CrWMn₂O₈ [No. 38], 1 + 1 superlattice; DFT-r2SCAN (remark: doubtful); effective mass of electrons: 2.75 m₀
LiNbRuPb [F-43m]; DFT-PBEsol; effective mass of electrons: 0.41 m₀
BaSrSe4Te2 [P-4], 1 + 1 superlattice; DFT-PBEsol (remark: doubtful); effective mass of electrons: 0.29 m₀
Cs₂CaMgSb₂ [No. 115]; TASK; effective mass of electrons: 0.37 m₀
chalcopyrite AIS; DFT-r2SCAN; effective mass of electrons: 0.13 m₀
rock-salt calcia [No. 225]; AM05; effective mass of electrons: 0.54 m₀; vs measured: CaO (phase not stated): electron mass 0.68 m_e (700 to 800 K, polaron, Hall mobility)
K2AlInSb2 [P2/m], 2 + 2 superlattice; DFT-HSE06; effective mass of electrons: 0.19 m₀
BaMgO4 [C2]; DFT-PBEsol; effective mass of electrons: 1.45 m₀
SnPbSb₂O₄ICl [No. 8], 2 + 2 superlattice; MS2; effective mass of electrons: 0.37 m₀
MgAlGaSe₄ [No. 16], 1 + 1 superlattice; TM; effective mass of electrons: 0.22 m₀
Cd2SiGeN4 [I-4], 1 + 1 superlattice; PBEsol+D3(BJ); effective mass of electrons: 0.21 m₀
CsRbZn2P2 [P-3m1]; DFT-r2SCAN; effective mass of electrons: 0.40 m₀
zircon-type lutetium vanadate; DFT-r2SCAN; effective mass of electrons: 1.18 m₀
HfTiZr₂S₂Se₆ [No. 6], 1 + 1 superlattice; r2SCAN+D3(BJ) (remark: doubtful); effective mass of electrons: 0.53 m₀
Sr2BiBr [R-3m]; mBEEF; effective mass of electrons: 0.23 m₀
Ge₂HfZrO₆ [No. 6], 1 + 1 superlattice; DFT-r2SCAN (remark: doubtful); effective mass of electrons: 0.86 m₀